{"compound": "Fe3Ni4", "space_group": "Immm", "system": "(001) surface, 8.7 Å film", "method": "r2SCAN meta-GGA", "density of states within about 0.2 eV of the Fermi energy [states/eV per atom]": 0.821, "spin polarization around the Fermi energy [%]": -67.67, "largest atomic spin magnetic moment [Bohr magnetons]": 3.026}
{"compound": "hafnium niobium telluride (HfNb2Te6)", "space_group": "C2/m", "system": "isolated sheet, 1 layer", "method": "HSE06+D3(BJ)", "density of states within about 0.2 eV of the Fermi energy [states/eV per atom]": 0.478}
{"compound": "AsP", "space_group": "P3m1", "method": "r²SCAN+D3(BJ)", "density of states within about 0.2 eV of the Fermi energy [states/eV per atom]": 0.119}
{"compound": "Ru-Au-Al compound Ru4AuAl5", "space_group": "P4/mmm", "method": "rev-vdW-DF2", "density of states within about 0.2 eV of the Fermi energy [states/eV per atom]": 0.530}
{"compound": "Zr-Zn-In compound Zr4ZnIn", "space_group": "C2/m", "method": "vdW-DF-C09", "density of states within about 0.2 eV of the Fermi energy [states/eV per atom]": 0.897}
{"compound": "Y4SnC2Bi", "space_group": "P-6m2", "system": "(11-20) face, 9.0 Å film", "method": "HSE06 hybrid DFT", "density of states within about 0.2 eV of the Fermi energy [states/eV per atom]": 0.249}
{"compound": "Mg-La-Ga compound MgLa2Ga2", "system": "(100) slab, about 8 Å thick (on the ordered crystal's own axes), with Al for the outermost Ga", "method": "vdW-DF-cx", "density of states within about 0.2 eV of the Fermi energy [states/eV per atom]": 1.296}
{"compound": "zirconium titanium carbide (Zr2TiC2)", "space_group": "C2/m", "system": "(010) face, 7.0 Å film", "method": "HSE12s", "density of states within about 0.2 eV of the Fermi energy [states/eV per atom]": 0.421}
{"compound": "Ti-Cu-Al compound Ti3Cu4Al2", "space_group": "P-3m1", "method": "DFT-LDA", "density of states within about 0.2 eV of the Fermi energy [states/eV per atom]": 0.643, "spin polarization around the Fermi energy [%]": 25.49, "largest atomic spin magnetic moment [Bohr magnetons]": 0.535}
{"compound": "Ba-Pt-Pd compound Ba8Pt3Pd2", "space_group": "C2/m", "system": "(110) face, 7.6 Å film", "method": "HSE06 hybrid DFT", "density of states within about 0.2 eV of the Fermi energy [states/eV per atom]": 0.529}
{"compound": "titanium niobium germanide (TiNb4Ge3)", "space_group": "I4/mcm", "system": "(101) face, 9.0 Å film", "method": "DFT (PBEsol)", "density of states within about 0.2 eV of the Fermi energy [states/eV per atom]": 0.747}
{"compound": "Sc-Au compound ScAu5", "space_group": "C2/m", "system": "(010) face, 4.1 Å film", "method": "HSE06 hybrid DFT", "density of states within about 0.2 eV of the Fermi energy [states/eV per atom]": 0.404}
{"compound": "SrInP", "system": "(100) film, about 7 Å thick (on the ordered crystal's own axes)", "method": "r2SCAN meta-GGA", "remark": "doubtful", "density of states within about 0.2 eV of the Fermi energy [states/eV per atom]": 0.378}
{"compound": "Sr-Pt-In compound Sr2PtIn6", "space_group": "P-3m1", "system": "(10-10) face, 11.2 Å film", "method": "HSE06 hybrid DFT", "remark": "doubtful", "density of states within about 0.2 eV of the Fermi energy [states/eV per atom]": 0.346}
{"compound": "CoNi2Ga6", "space_group": "P-3m1", "system": "(10-10) surface, 6.9 Å film", "method": "DFT (PBEsol)", "remark": "doubtful", "density of states within about 0.2 eV of the Fermi energy [states/eV per atom]": 0.534}
{"compound": "Pd-Ag compound Pd3Ag", "space_group": "P63/mmc", "system": "(0001) face, 9.1 Å film", "method": "r²SCAN+rVV10", "density of states within about 0.2 eV of the Fermi energy [states/eV per atom]": 1.209}
{"compound": "Pt-Cu compound PtCu8", "space_group": "I4/mmm", "system": "(001) face, 5.4 Å film", "method": "r2SCAN meta-GGA", "remark": "doubtful", "density of states within about 0.2 eV of the Fermi energy [states/eV per atom]": 0.323}
{"compound": "Ag-Al compound Ag8Al3", "space_group": "C2/m", "system": "(001) face, 10.1 Å film", "method": "DFT (PBEsol)", "density of states within about 0.2 eV of the Fermi energy [states/eV per atom]": 0.297}
{"compound": "Ti-Ta-Mo compound TiTaMo2", "space_group": "Cmcm", "method": "r²SCAN+SOC", "density of states within about 0.2 eV of the Fermi energy [states/eV per atom]": 1.240}
{"compound": "Eu-Ir-Sn compound EuIrSn2", "space_group": "Cmcm", "system": "(001) face, 15.0 Å film", "method": "HISS", "density of states within about 0.2 eV of the Fermi energy [states/eV per atom]": 0.358, "spin polarization around the Fermi energy [%]": 8.61, "largest atomic spin magnetic moment [Bohr magnetons]": 6.955}
{"compound": "Pt-In compound Pt5In", "system": "(010) slab, about 8 Å thick ({110} on the underlying cubic axes), with Au for the outermost Pt", "method": "r2SCAN meta-GGA", "density of states within about 0.2 eV of the Fermi energy [states/eV per atom]": 0.614}
{"compound": "zirconium molybdenum nitride (ZrMoN2)", "space_group": "Pnma", "system": "(010) face, 7.6 Å film", "method": "r²SCAN+SOC", "density of states within about 0.2 eV of the Fermi energy [states/eV per atom]": 0.398}
{"compound": "Mg-Ir compound MgIr4", "space_group": "I4/m", "system": "(110) face, 17.2 Å film", "method": "DFT-LDA", "density of states within about 0.2 eV of the Fermi energy [states/eV per atom]": 0.811}
{"compound": "iron thallium selenide (Fe2TlSe2)", "space_group": "I4/mmm", "system": "(100) face, 7.2 Å film", "method": "HSE06 hybrid DFT", "density of states within about 0.2 eV of the Fermi energy [states/eV per atom]": 0.198, "spin polarization around the Fermi energy [%]": -99.58, "largest atomic spin magnetic moment [Bohr magnetons]": 3.269}